Simulation summary

PdMgS2Cl2 (No. 164), temperature: 300 by r2SCAN+rVV10 -> κ_lat along the highest-conductivity axis (T = 300 K, r2SCAN+rVV10) 34.1 W m⁻¹ K⁻¹, directionally averaged lattice thermal conductivity κl at 300 K for a monoisotopic composition (Peierls–Boltzmann equation, r2SCAN) 24.44 W m⁻¹ K⁻¹, fractional four-phonon contribution to the inverse lifetime of heat-carrying phonons at 300 K from Boltzmann transport theory at the r2SCAN level 8 %, MFP below which phonons contribute 50% of κ_lat at 300 K (r²SCAN, BTE) 68.6 nm
ZrIBr (P-3m1), temperature: 300 by r2SCAN+rVV10 -> κ_lat along the highest-conductivity axis (T = 300 K, r2SCAN+rVV10) 15.7 W m⁻¹ K⁻¹, worst-direction phonon thermal conductivity kph at 300 K (Boltzmann transport, r2SCAN) 1.06 W m⁻¹ K⁻¹, maximum-to-minimum directional phonon thermal conductivity ratio at 300 K from vdW-corrected r²SCAN 14.8, directionally averaged lattice thermal conductivity κl at 300 K for a monoisotopic composition (Peierls–Boltzmann equation, r2SCAN) 10.98 W m⁻¹ K⁻¹, r2SCAN+vdW average phonon linewidth-to-frequency ratio at 300 K 0.6 %, off-diagonal share of the lattice thermal conductivity at 300 K from r2SCAN Boltzmann transport 0.0 %
PtBi2TeSe4 (No. 156), temperature: 300 by r2SCAN+D4 -> κ_lat along the highest-conductivity axis (T = 300 K, r2SCAN+rVV10) 6.6 W m⁻¹ K⁻¹, worst-direction phonon thermal conductivity kph at 300 K (Boltzmann transport, r2SCAN) 0.44 W m⁻¹ K⁻¹, directionally averaged lattice thermal conductivity κl at 300 K for a monoisotopic composition (Peierls–Boltzmann equation, r2SCAN) 4.65 W m⁻¹ K⁻¹, average phonon linewidth-to-frequency ratio at 300 K from the Boltzmann transport equation with r2SCAN 2.1 %, MFP below which phonons contribute 50% of κ_lat at 300 K (r²SCAN, BTE) 40.2 nm
NbS2F2 (No. 2), temperature: 300 by r2SCAN+D4 -> κ_lat along the highest-conductivity axis (T = 300 K, r2SCAN+rVV10) 23.2 W m⁻¹ K⁻¹, maximum-to-minimum directional phonon thermal conductivity ratio at 300 K from vdW-corrected r²SCAN 12.1, directionally averaged lattice thermal conductivity κl at 300 K for a monoisotopic composition (Peierls–Boltzmann equation, r2SCAN) 13.40 W m⁻¹ K⁻¹, r2SCAN+vdW average phonon linewidth-to-frequency ratio at 300 K 1.2 %, fractional four-phonon contribution to the inverse lifetime of heat-carrying phonons at 300 K from Boltzmann transport theory at the r2SCAN level 5 %, MFP below which phonons contribute 50% of κ_lat at 300 K (r²SCAN, BTE) 76.1 nm
Dy2MgO2Cl4 (P-3m1), temperature: 300 by r2SCAN+rVV10 -> κ_lat along the highest-conductivity axis (T = 300 K, r2SCAN+rVV10) 13.6 W m⁻¹ K⁻¹, directionally averaged lattice thermal conductivity κl at 300 K for a monoisotopic composition (Peierls–Boltzmann equation, r2SCAN) 9.47 W m⁻¹ K⁻¹, fractional four-phonon contribution to the inverse lifetime of heat-carrying phonons at 300 K from Boltzmann transport theory at the r2SCAN level 6 %, MFP below which phonons contribute 50% of κ_lat at 300 K (r²SCAN, BTE) 34.9 nm
TmOBr (No. 129), temperature: 300 by r2SCAN+rVV10 -> κ_lat along the highest-conductivity axis (T = 300 K, r2SCAN+rVV10) 9.5 W m⁻¹ K⁻¹, directionally averaged lattice thermal conductivity κl at 300 K for a monoisotopic composition (Peierls–Boltzmann equation, r2SCAN) 6.66 W m⁻¹ K⁻¹, fractional four-phonon contribution to the inverse lifetime of heat-carrying phonons at 300 K from Boltzmann transport theory at the r2SCAN level 14 %, MFP below which phonons contribute 50% of κ_lat at 300 K (r²SCAN, BTE) 13.3 nm, lattice thermal conductivity along the a axis at 300 K from the Boltzmann transport equation with r2SCAN 9.48 W m⁻¹ K⁻¹, lattice contribution to the thermal conductivity along b at 300 K (Boltzmann transport, r2SCAN meta-GGA) 9.48 W m⁻¹ K⁻¹
HfPtSe2S2 (No. 166), temperature: 300 by r2SCAN+D4 -> κ_lat along the highest-conductivity axis (T = 300 K, r2SCAN+rVV10) 35.0 W m⁻¹ K⁻¹, worst-direction phonon thermal conductivity kph at 300 K (Boltzmann transport, r2SCAN) 0.73 W m⁻¹ K⁻¹, maximum-to-minimum directional phonon thermal conductivity ratio at 300 K from vdW-corrected r²SCAN 47.8, directionally averaged lattice thermal conductivity κl at 300 K for a monoisotopic composition (Peierls–Boltzmann equation, r2SCAN) 24.68 W m⁻¹ K⁻¹, r2SCAN+vdW average phonon linewidth-to-frequency ratio at 300 K 1.6 %, off-diagonal share of the lattice thermal conductivity at 300 K from r2SCAN Boltzmann transport 0.0 %
ErSI (No. 59), temperature: 300 by r2SCAN+rVV10 -> κ_lat along the highest-conductivity axis (T = 300 K, r2SCAN+rVV10) 4.1 W m⁻¹ K⁻¹, directionally averaged lattice thermal conductivity κl at 300 K for a monoisotopic composition (Peierls–Boltzmann equation, r2SCAN) 2.64 W m⁻¹ K⁻¹, fractional four-phonon contribution to the inverse lifetime of heat-carrying phonons at 300 K from Boltzmann transport theory at the r2SCAN level 21 %, MFP below which phonons contribute 50% of κ_lat at 300 K (r²SCAN, BTE) 13.2 nm
TaO2I (No. 63), temperature: 300 by r2SCAN+rVV10 -> κ_lat along the highest-conductivity axis (T = 300 K, r2SCAN+rVV10) 20.6 W m⁻¹ K⁻¹, directionally averaged lattice thermal conductivity κl at 300 K for a monoisotopic composition (Peierls–Boltzmann equation, r2SCAN) 12.66 W m⁻¹ K⁻¹, fractional four-phonon contribution to the inverse lifetime of heat-carrying phonons at 300 K from Boltzmann transport theory at the r2SCAN level 12 %, MFP below which phonons contribute 50% of κ_lat at 300 K (r²SCAN, BTE) 41.4 nm, lattice thermal conductivity along the a axis at 300 K from the Boltzmann transport equation with r2SCAN 20.58 W m⁻¹ K⁻¹, lattice contribution to the thermal conductivity along b at 300 K (Boltzmann transport, r2SCAN meta-GGA) 1.32 W m⁻¹ K⁻¹
HfS3 (P21/m), temperature: 300 by r2SCAN+D4 -> κ_lat along the highest-conductivity axis (T = 300 K, r2SCAN+rVV10) 25.1 W m⁻¹ K⁻¹, worst-direction phonon thermal conductivity kph at 300 K (Boltzmann transport, r2SCAN) 1.32 W m⁻¹ K⁻¹, directionally averaged lattice thermal conductivity κl at 300 K for a monoisotopic composition (Peierls–Boltzmann equation, r2SCAN) 12.69 W m⁻¹ K⁻¹, average phonon linewidth-to-frequency ratio at 300 K from the Boltzmann transport equation with r2SCAN 1.3 %, MFP below which phonons contribute 50% of κ_lat at 300 K (r²SCAN, BTE) 105.6 nm
DySCl (No. 59), temperature: 300 by r2SCAN+rVV10 -> κ_lat along the highest-conductivity axis (T = 300 K, r2SCAN+rVV10) 6.9 W m⁻¹ K⁻¹, directionally averaged lattice thermal conductivity κl at 300 K for a monoisotopic composition (Peierls–Boltzmann equation, r2SCAN) 4.72 W m⁻¹ K⁻¹, fractional four-phonon contribution to the inverse lifetime of heat-carrying phonons at 300 K from Boltzmann transport theory at the r2SCAN level 21 %, MFP below which phonons contribute 50% of κ_lat at 300 K (r²SCAN, BTE) 25.0 nm
MgY2CBr4 (No. 166), temperature: 300 by r2SCAN+rVV10 -> κ_lat along the highest-conductivity axis (T = 300 K, r2SCAN+rVV10) 7.5 W m⁻¹ K⁻¹, directionally averaged lattice thermal conductivity κl at 300 K for a monoisotopic composition (Peierls–Boltzmann equation, r2SCAN) 5.21 W m⁻¹ K⁻¹, fractional four-phonon contribution to the inverse lifetime of heat-carrying phonons at 300 K from Boltzmann transport theory at the r2SCAN level 7 %, MFP below which phonons contribute 50% of κ_lat at 300 K (r²SCAN, BTE) 20.0 nm
LiLaOI2 (P4/nmm), temperature: 300 by r2SCAN+D4 -> κ_lat along the highest-conductivity axis (T = 300 K, r2SCAN+rVV10) 3.4 W m⁻¹ K⁻¹, worst-direction phonon thermal conductivity kph at 300 K (Boltzmann transport, r2SCAN) 0.22 W m⁻¹ K⁻¹, maximum-to-minimum directional phonon thermal conductivity ratio at 300 K from vdW-corrected r²SCAN 15.5, directionally averaged lattice thermal conductivity κl at 300 K for a monoisotopic composition (Peierls–Boltzmann equation, r2SCAN) 2.37 W m⁻¹ K⁻¹, r2SCAN+vdW average phonon linewidth-to-frequency ratio at 300 K 2.8 %, off-diagonal share of the lattice thermal conductivity at 300 K from r2SCAN Boltzmann transport 4 %
CdI2-type tin diselenide, temperature: 300 by r2SCAN+rVV10 -> κ_lat along the highest-conductivity axis (T = 300 K, r2SCAN+rVV10) 9.7 W m⁻¹ K⁻¹, directionally averaged lattice thermal conductivity κl at 300 K for a monoisotopic composition (Peierls–Boltzmann equation, r2SCAN) 7.14 W m⁻¹ K⁻¹, fractional four-phonon contribution to the inverse lifetime of heat-carrying phonons at 300 K from Boltzmann transport theory at the r2SCAN level 5 %, MFP below which phonons contribute 50% of κ_lat at 300 K (r²SCAN, BTE) 31.9 nm
beta-zirconium nitride iodide, temperature: 300 by r2SCAN+rVV10 -> κ_lat along the highest-conductivity axis (T = 300 K, r2SCAN+rVV10) 16.0 W m⁻¹ K⁻¹, worst-direction phonon thermal conductivity kph at 300 K (Boltzmann transport, r2SCAN) 1.94 W m⁻¹ K⁻¹, maximum-to-minimum directional phonon thermal conductivity ratio at 300 K from vdW-corrected r²SCAN 8.3, directionally averaged lattice thermal conductivity κl at 300 K for a monoisotopic composition (Peierls–Boltzmann equation, r2SCAN) 11.42 W m⁻¹ K⁻¹, r2SCAN+vdW average phonon linewidth-to-frequency ratio at 300 K 1.3 %, off-diagonal share of the lattice thermal conductivity at 300 K from r2SCAN Boltzmann transport 1 %
AlSiS3 (P-31m), temperature: 300 by r2SCAN+D4 -> κ_lat along the highest-conductivity axis (T = 300 K, r2SCAN+rVV10) 18.8 W m⁻¹ K⁻¹, maximum-to-minimum directional phonon thermal conductivity ratio at 300 K from vdW-corrected r²SCAN 11.5, directionally averaged lattice thermal conductivity κl at 300 K for a monoisotopic composition (Peierls–Boltzmann equation, r2SCAN) 13.19 W m⁻¹ K⁻¹, r2SCAN+vdW average phonon linewidth-to-frequency ratio at 300 K 1.2 %, fractional four-phonon contribution to the inverse lifetime of heat-carrying phonons at 300 K from Boltzmann transport theory at the r2SCAN level 4 %, MFP below which phonons contribute 50% of κ_lat at 300 K (r²SCAN, BTE) 60.1 nm